r²SCAN on HSE06 geometries predicts that a copper-on-yttrium substitution in cubic Y$_2$O$_3$ (charge +1, spin 1/2, on the Y site with 6 O at a mean 2.28 Å, about C1 symmetry, nucleus: Cu with 4 O at 1.86 to 1.91 Å, part of the defect, 3.23 Å from the atom with the most spin) (remark: not checked against measurements) has a ⁶³Cu NQCC (eQV_zz/h) of 84.2 MHz. HSE06 predicts that Cu on Hf's site in HfSiO4 [I41/amd] (charge +1, spin 2, about C1 symmetry, nucleus: Cu with 5 O at 1.93 to 2.06 Å, part of the defect and with the most spin) (remark: not checked against measurements; a lower, rearranged state exists) has a ⁶³Cu NQCC (eQV_zz/h) of 12.5 MHz and an EFG asymmetry (V$_{xx}$ − V$_{yy}$)/V$_{zz}$ of 0.65. DD-PBE0 on HSE06 geometries predicts that a copper-on-germanium substitution in rutile GeO$_2$ [P4$_2$/mnm] (charge 0, spin 3/2, about Cs symmetry, nucleus: Cu with 6 O at 1.90 to 1.98 Å, part of the defect and with the most spin) (remark: not checked against measurements) has a ⁶³Cu NQCC (eQV_zz/h) of 12.1 MHz. DD-PBE0 on HSE06 geometries predicts that a defect pair of a copper-on-zinc substitution and a nitrogen-on-oxygen substitution in ZnO (charge +3, spin 1/2, about Cs symmetry, nucleus: Cu with 2 O at 1.81 Å and 1 N at 1.88 Å, part of the defect, 1.88 Å from the atom with the most spin) (remark: not checked against measurements; may be spin-contaminated) has a ⁶³Cu NQCC (eQV_zz/h) of -67.5 MHz.